Calculated properties

compound & case & method & result \\
\hline
(100) germanium with a 2×1 dimer reconstruction and every dimer atom singly H-terminated & etch step (*Ge)2Ge(OH)2 + H2O(g) + H2O(g) → (*Ge)Ge(OH)3 + *GeH + H2O(g) (H2O breaking the Ge-Ge back bond, with a second H2O as the proton's relay; once the site has reacted with 1 H2O), 1.28 nm² cell & r2SCAN+rVV10 & Δμ$_{⊥}$ per cell (initial surface → TS, outward positive) 0.35 e Å; change in outward dipole moment per cell after the reaction step and removal of any gaseous product, relative to the surface before the step 0.08 e Å \\
α-cristobalite SiO2(101) with 4.9 single silanols per nm² & reaction O-H* + Ta(NtBu)(NEtMe)3 → O-Ta(NtBu)(NEtMe)2* + HNEtMe (first ligand exchange), 1.63 nm² cell & r2SCAN+rVV10 & outward dipole moment change Δμ per cell after the reaction step, relative to the surface before it, excluding any gas-phase product 0.57 e Å \\